Computed values

compound	method	remark	electron Schottky barrier [eV]	hole Schottky barrier [eV]
monoclinic TaAs₂(100)/orthorhombic GeSe(100) Schottky contact	r2SCAN+rVV10 with HSE06 band edges	this method failed a lab check: a barrier's change between two metals on one substrate	0.54	0.79